Calculated properties

Calculations on Hf2Zr2CrN5 (hafnium zirconium chromium nitride) (Immm, No. 71) (spins ferromagnetic) with r2SCAN yield a V/N of 11.4 Å³ per atom.
Calculations on Cd2Si2PAs3 (Cm) (P1 order with 50% unlike pairs) with HSE06 (remark: doubtful: it includes the strain energy of another functional's geometry) yield a total energy with respect to the C2-ordered phase of 104.3 meV/atom.